Computed values

crystal	case	method	remark	0 K thermochemical threshold energy [eV]
process MnOBr₂(g) + e⁻ → MnOBr(g) + Br⁺(g) + 2e⁻	-	CCSD(T)//ωB97X-D3(BJ)	not checked against measurements; some of this molecule's thresholds have a large triples correction; spin-contaminated	14.03
the gas-phase dissociative ionization e⁻ + SnH2Et → SnH2⁺ (as loosely held pieces) + C2H5 + 2 e⁻	-	PBE0-D3(BJ)//ωB97X-D3(BJ)	not checked against measurements	9.31
gas-phase ion-pair formation e⁻ + TaCl4(dmae) → TaCl4⁻ + dmae⁺ (rearranged) + e⁻	dmae: 2-dimethylaminoethoxo	PBE0-D3(BJ)//ωB97X-D3(BJ)	not checked against measurements; a ground state's spin is unsure	7.96
gas-phase dissociative ionization e⁻ + Si(allyl)H3 → SiH3 + allyl⁺ + 2 e⁻	-	ωB97M-V//ωB97X-D3(BJ)	not checked against measurements	11.11
gas-phase dissociative ionization e⁻ + IrMeF2 → IrF2⁺ + CH3 + 2 e⁻	-	PBE0-D3(BJ)//ωB97X-D3(BJ)	not checked against measurements	12.96
dissociative attachment of a free electron to LaCl₂I (gas phase, products LaCl₂⁻ and I)	-	ωB97M-V//ωB97X-D3(BJ)	not checked against measurements; includes a large, rough spin-orbit shift	2.58
the gas-phase dissociative ionization e⁻ + WCl(OH) → WCl + OH⁺ + 2 e⁻	-	r2SCAN-D4//ωB97X-D3(BJ)	not checked against measurements; a ground state's spin is unsure	17.64
the gas-phase dissociative electron attachment e⁻ + GeClBr3 → GeClBr2 + Br⁻	-	r2SCAN-D4//ωB97X-D3(BJ)	not checked against measurements	-0.30
process SbCl₂Br(g) + e⁻ → SbClBr(g) + Cl⁺(g) + 2e⁻	-	ωB97M-V//ωB97X-D3(BJ)	not checked against measurements	16.29
gas-phase dissociative ionization e⁻ + CoCp(OH2) → CoCp + H2O⁺ + 2 e⁻	-	r2SCAN-D4//ωB97X-D3(BJ)	not checked against measurements	13.32
the gas-phase dissociative ionization e⁻ + InMe2(iPr) → InMe(iPr) + CH3⁺ + 2 e⁻	-	B2GP-PLYP-D3(BJ)//ωB97X-D3(BJ)	not checked against measurements	12.36
gas-phase ion-pair formation e⁻ + GaMe3(CO) → GaMe3⁻ + CO⁺ + e⁻	-	ωB97M-V//ωB97X-D3(BJ)	not checked against measurements	14.57
gas-phase dissociative ionization e⁻ + SiF(NMe2)2 → Si(NMe2)2⁺ + F + 2 e⁻	-	B2GP-PLYP-D3(BJ)//ωB97X-D3(BJ)	not checked against measurements	12.04
gas-phase dissociative ionization e⁻ + Nb(NtBu)(NEt2)3 → Nb(NtBu)(NEt2)2 + NEt2⁺ (rearranged) + 2 e⁻	-	ωB97M-V//ωB97X-D3(BJ)	not checked against measurements	8.65
gas-phase ion-pair formation e⁻ + Mo(PhEt)2 → Mo(PhEt)⁻ + PhEt⁺ + e⁻	PhEt: ethylbenzene	PBE0-D3(BJ)//ωB97X-D3(BJ)	not checked against measurements	11.60
loss of neutral NH₃ on electron ionization of gas-phase Ga(NH₃) to leave Ga⁺ and 2 free electrons	-	B2GP-PLYP-D3(BJ)//ωB97X-D3(BJ)	not checked against measurements	6.30
dissociative attachment of a free electron to HfCl₂(NH₂) (gas phase, products HfCl(NH₂)⁻ and Cl)	-	PBE0-D3(BJ)//ωB97X-D3(BJ)	not checked against measurements	4.60
Fe–Cl bond cleavage on electron attachment to gas-phase FeCl giving Cl⁻ and neutral Fe	-	r2SCAN-D4//ωB97X-D3(BJ)	not checked against measurements; a ground state's spin is unsure	0.32
gas-phase dissociative ionization e⁻ + SnHMe → SnH + CH3⁺ + 2 e⁻	-	B2GP-PLYP-D3(BJ)//ωB97X-D3(BJ)	not checked against measurements	12.04
process H₂CS(g) + e⁻ → CH₂(g) + S⁺(g) + 2e⁻	-	CCSD(T)//ωB97X-D3(BJ)	not checked against measurements	15.80
gas-phase electron-impact dissociative ionization e + NbOCl₂ → NbCl₂⁺ + O + 2e	-	B2GP-PLYP-D3(BJ)//ωB97X-D3(BJ)	not checked against measurements	15.55
the gas-phase ion-pair formation e⁻ + TeH(SiMe3) → Te(SiMe3)⁺ + H⁻ + e⁻	-	CCSD(T)//ωB97X-D3(BJ)	not checked against measurements	9.96
gas-phase dissociative ionization e⁻ + AlH2(iPr) → AlH2 + iPr⁺ + 2 e⁻	-	CCSD(T)//ωB97X-D3(BJ)	not checked against measurements	10.46
gas-phase dissociative electron attachment e⁻ + LaCl3(SMe2) → LaCl3⁻ + Me2S	-	B2GP-PLYP-D3(BJ)//ωB97X-D3(BJ)	not checked against measurements	-0.23